Calculated properties

1. hexagonal calcium palladium copper phosphide (Ca2PdCuP2) [P-6m2, #187], substitutional platinum on the palladium site (PtPd), 1/4 substitution: r2SCAN substitution energy E_sub -0.39 eV
2. monoclinic gallium orthotantalate [C2/m, #12], (100) face, 6.0 Å thick film: PBEsol electron affinity χ 3.16 eV
3. monoclinic Al5NAs4 [Cm, #8], (010) face, 7.7 Å thick film: vdW-DF3-opt2 VBM depth below vacuum 5.49 eV
4. trigonal Hf2ZrC2N [P-3m1, #164], neutral zirconium-on-hafnium antisite defect (ZrHf), 24-atom cell, chemical potentials of the pure elements: r2SCAN formation enthalpy 0.08 eV
5. rhombohedral indium gallium phosphide (InGa7P8) [R3m, #160], substitutional antimony on the phosphorus site (SbP) (site 8 of 8), 1/24 substitution: r²SCAN+rVV10 calculated maximum gap around the Fermi energy 1.508 eV, calculated gap between the highest occupied and lowest unoccupied levels 1.508 eV
6. GeSi5C6 [Cm]: GFN1-xTB (tight binding) N(E) within ~0.4 eV of EF 0.100 states/eV per atom
7. monoclinic copper nickel oxide (CuNiO2) [C2/m, #12], (100) face, 4.8 Å thick film: HSE06 (remark: doubtful) calculated energy gap 2.69 eV; vs lab value: CuNiO2 (phase not stated): band gap 2.4 eV (sol-gel film on p-Si)
8. trigonal In2Ga2S3Te [P3m1, #156], substitutional iodine on the sulfur site (IS) (site 1 of 3), 1/12 substitution: HSE06+D3(BJ) calculated gap between the highest occupied and lowest unoccupied levels 0.000 eV
9. Mg2C3 [Pnnm], (001) surface, 3.7 Å film: LDA calculated energy gap 1.51 eV
10. rhombohedral Sc8Si4Te3Se [R-3m, #166]: r2SCAN mixing energy relative to Sc2SiTe and Sc2SiSe in the R-3m structure 12.46 meV atom⁻¹
11. tetragonal Ti-Fe-Al compound Ti3Fe2Al [P4/mmm, #123], (101) face, 11.1 Å thick film: EAM (force field) surface energy γ 1.61 J m-2
12. tetragonal germanium disulphide [P4_2/nmc, #137]: DSH calculated maximum gap around the Fermi energy 2.844 eV, calculated gap between the highest occupied and lowest unoccupied levels 2.844 eV; vs lab value: GeS2 (phase not stated): band gap 3.4 eV